A (001) film of ScGaAl (about 8 Å thick (on the ordered crystal's own axes), with Cd for the outermost Ga) was studied in DFT (PBEsol), where its vacuum work function equals 3.69 eV.